Task: estimate the r2SCAN result for Ta$_{2}$PtAl (No. 71).
Answer: stiffness coefficient c$_{11}$ 249 GPa, stiffness coefficient c$_{12}$ 186 GPa, stiffness coefficient c$_{13}$ 169 GPa, stiffness coefficient c$_{22}$ 306 GPa, stiffness coefficient c$_{23}$ 116 GPa and stiffness coefficient c$_{33}$ 340 GPa